Computed values

When an O atom (neighbours Ga at 1.85 Å (which has 4 O), In at 2.19 Å (6 O), In at 2.23 Å (6 O), In at 2.63 Å (6 O); 3.93 Å from the defect) at an O vacancy (charge +2; the missing O was bonded to 2 Ga and 1 Zn; nearest metals Ga at 2.3 Å, Zn at 2.4 Å, Ga at 2.4 Å, Ga at 3.1 Å and In at 3.5 Å) in amorphous InGaZnO4 (a-InGaZnO4) is calculated with HSE06 on r²SCAN geometries (remark: such values missed their lab check; a learned potential made the glass), the quadrupole coupling C_Q of ¹⁷O is 4.31 MHz and the field-gradient asymmetry η is 0.10.